transition-state theory on optB88-vdW//r2SCAN+rVV10 gives the reaction [C8H17S]* + MoO2Cl2 → Cl* + [C8H17S]MoO2Cl* at a full inhibitor layer of 1-octanethiol (bound by OctSH → C8H17S* + ½ H2; 5.6 per nm²), less one molecule per cell, on clean TiN (100) facet (at a gas pressure of 10 Pa, in a 1.78 nm² simulation cell) (remark: not checked against measurements; from a constrained structure, not a true saddle; in the adsorbed product the ligand only bridges to the surface; other bonds change too; the reference layer relaxed to a lower form; the top may be a constrained point on the way into the layer; the top of the way in, as none of the reaction's own was located; with estimated vibrations) a decadic logarithm of the reverse reaction rate constant, k in s⁻¹, at 400 °C of -3.4.
transition-state theory on ωB97M-V//r2SCAN+rVV10 predicts that the reaction O-[C3H9Si]* + LaCp3 → O-La(C5H5)2* + [C3H9Si]C5H5 (LaCp3 = tris(cyclopentadienyl)lanthanum) at a full inhibitor layer of (dimethylamino)trimethylsilane (bound by SiMe3(NMe2) + H* → SiC3H9* + C2H7N; 2.5 per nm²) on amorphous HfO2 with 6.7×10¹⁴ OH/cm² (at a gas pressure of 10 Pa, in a 1.19 nm² simulation cell) (remark: not checked against measurements; one patch of a glass that a learned potential made; with estimated vibrations) has a log10 k_fwd (k_fwd in s⁻¹, adsorbed reactant) at 250 °C of -18.3.